rev-vdW-DF2//r2SCAN+rVV10 predicts that the etch step (*N)SiF3 + HF(g) + HF(g) → *NH + HF(g) + SiF4(g) (HF breaking the last Si-N back bond, with a second HF as the proton's relay; once the site has reacted with 2 HF; the site also has a dative bond) on (0001) surface of β-Si$_3$N$_4$ with 6.0 NH$_2$ nm⁻² and 6.0 NH nm⁻² (1.50 nm² cell) (remark: r2SCAN+rVV10 missed its lab check on barriers; a higher saddle may lie on the way; a lower path may exist; other bonds change too; the reference surface relaxed to a lower form; the saddle covers only a later part of the step) has an intrinsic barrier from the adsorbed state of 2.08 eV.